In5 N4 Sb1 in R3m was studied in DFT (PBEsol), where its average DOS within approximately ±0.2 eV of the Fermi level equals 0.151 states/eV per atom.

Within DFT-LDA, Cr1 P1 Te3 in C2/m is found to have an average DOS within approximately ±0.2 eV of the Fermi level of 0.338 states/eV per atom, a degree of spin polarisation around EF of 4.45 % and a maximum site-projected spin moment of 3.263 μB.